optB86b-vdW gives RaMg2Sb2 (P-3m1) a net magnetic moment of 0.00 μB/atom.
Boltzmann equation in r²SCAN+rVV10, with As's mass set to 45.8 gives BeZnGe2As4 (I-42m) (temperature: 750, mass of: As, mass: 45.8) a mean width of the phonons, as a share of their frequency, at 750 K by the Boltzmann equation in r2SCAN, with one element's mass changed of 1.67 %, a share of the lattice thermal conductivity that is tunnelling between modes at 750 K by the Boltzmann equation in r2SCAN, with one element's mass changed of 1.56 %, a share of the heat-carrying phonons' scattering that is by four-phonon collisions at 750 K by the Boltzmann equation in r2SCAN, with one element's mass changed of 19.6 % and a free path beyond which half of the heat is carried at 750 K by the Boltzmann equation in r2SCAN, with one element's mass changed of 75.5 nm.
the bands' velocities (r²SCAN, with PBEsol's spin-orbit correction) predicts that FeB-type HfSi (Pnma) has a plasma energy in r2SCAN, with any correction for spin-orbit coupling of 2.40 eV.
r2SCAN meta-GGA predicts that Y<sub>2</sub>ThNi (Pnma) has a formation energy of -0.20 eV/atom.
r2SCAN meta-GGA predicts that ordered CaGeAs<sub>1.5</sub>P<sub>0.5</sub>(1 1 1) surface (C2) (remark: perhaps lowered by a distortion) has a surface energy of 0.58 J/m2.
DD-r²SCANH predicts that ErO(NO3) (Aem2) (remark: 4f levels left out) has a computed band gap of 6.45 eV.
r²SCAN+rVV10 predicts that AsTeSe<sub>3</sub> (P2<sub>1</sub>/m) has a formation energy of 0.05 eV/atom.
r²SCAN, for one domain at 0 K predicts that Sr<sub>3</sub>VO<sub>6</sub> (Cmc2<sub>1</sub>) has a size of the longitudinal piezoelectric coefficient d along c of 1.3 pC/N.
HSE06 with spin-orbit coupling gives SrIn<sub>2</sub>As<sub>2</sub> (P6<sub>3</sub>/mmc) a computed band gap of 0.25 eV.
r2SCAN meta-GGA predicts that Nb<sub>4</sub>CoSi(3 3 2) surface (P4/mcc) (spin polarisation off) has a work function of 4.24 eV.
r²SCAN+rVV10 predicts that ordered GaSb<sub>0.75</sub>As<sub>0.25</sub> (P-43m) has a density of 5.55 g/cm³, an energy above competing phases of 24 meV/atom and a cohesive energy of 3.19 eV/atom.
r2SCAN meta-GGA predicts that Li<sub>3</sub>Sr<sub>3</sub>Ni<sub>4</sub>N<sub>4</sub> (Immm) (remark: the magnetic order is undecided) has a net magnetic moment of 0.04 μB/atom.
r²SCAN+rVV10 predicts that the (110) surface of Bi2MoO6 (Pca21) has a surface energy of 0.83 J/m2.
r2SCAN meta-GGA predicts that Hf3CoGe3 (C2/m) has a density of 11.43 g/cm³, an energy above competing phases of 4 meV/atom, a cohesive energy of 5.73 eV/atom and a states at Fermi level of 0.39 per eV per atom.
Boltzmann equation in r²SCAN gives AgZn2InTe4 (I-42m) a share of the lattice thermal conductivity that is tunnelling between modes at 300 K by the Boltzmann equation in r2SCAN of 2.26 %, a ratio of the best direction's lattice thermal conductivity to the worst's at 300 K by the Boltzmann equation in r2SCAN of 1.07, a lattice thermal conductivity in its worst direction at 300 K by the Boltzmann equation in r2SCAN of 3.63 W/(m K), a mean width of the phonons, as a share of their frequency, at 300 K by the Boltzmann equation in r2SCAN of 1.68 % and a mean lattice thermal conductivity in r2SCAN at 300 K of 3.8 W/(m K).
r²SCAN+rVV10 predicts that Ti<sub>5</sub>Mo<sub>3</sub> (Pmm2) has a ratio of the second-greatest to the greatest of the three principal plasma energies of 0.89, a share of sunlight that a flat surface absorbs of 37 %, a transmittance of daylight through a film 10 nm thick of 19 %, a plasmonic quality −ε1/ε2 at 633 nm of 0.04, a reflectance at 633 nm of 58 % and a contrast of the reflectance between polarisations at 633 nm of 2 points.
r2SCAN meta-GGA predicts that the (110) surface of NaInTe2 (I4/mcm) has an ionization energy of 4.34 eV.
r²SCAN, with independent particles gives Sc<sub>4</sub>CoRu<sub>3</sub> (I4/mmm) a film's extinction coefficient k at 193 nm of 2.59 and a film's refractive index n at 193 nm of 0.99.
r2SCAN meta-GGA predicts that TiPo (P6<sub>3</sub>/mmc) has a density of 8.14 g/cm³, an energy above competing phases of 141 meV/atom, a cohesive energy of 3.81 eV/atom and a states at Fermi level of 0.69 per eV per atom.
r²SCAN, with independent particles gives FeCo3Al2 (P-3m1) a film's extinction coefficient k at 193 nm of 1.91, a film's refractive index n at 193 nm of 2.04 and a thickness for an optical density of 3 at 193 nm of 55 nm.
Boltzmann equation in r²SCAN+U, with Er's mass set to 88.9 gives ErCrTeO<sub>6</sub> (P-31c) (temperature: 300, mass of: Er, mass: 88.9) (remark: without scattering by spins) a lattice thermal conductivity along b at 300 K by the Boltzmann equation in r2SCAN+U, with one element's mass changed of 14.82 W/(m K) and a lattice thermal conductivity along c at 300 K by the Boltzmann equation in r2SCAN+U, with one element's mass changed of 10.25 W/(m K).
r²SCAN+D4 gives the (0001) surface of HfBr (R-3m) a work function of 2.99 eV.
DD-r²SCANH with spin-orbit coupling predicts that Ba3Sn2O7 (I4/mmm) has an excess of the least direct gap over the band gap by DD-r2SCANH of 0.26 eV.
HSE06 hybrid DFT predicts that AsN<sub>9</sub> (P2<sub>1</sub>/c) has a computed band gap of 4.52 eV.